DFT results

* orthorhombic SrMgGe [Pnma]: r²SCAN highest phonon frequency at q = 0 for the cell used in the calculation 252.2 cm⁻¹
* monoclinic Rb2HOCl [P21/m]: GGA-PBEsol highest phonon frequency at q = 0 for the cell used in the calculation 3652 cm⁻¹
* orthorhombic CuGaSeTe [I212121]: HISS highest phonon frequency at q = 0 for the cell used in the calculation 235.7 cm⁻¹
* monoclinic H2MgO2 [Cm]: GGA-PBEsol highest phonon frequency at q = 0 for the cell used in the calculation 3670 cm⁻¹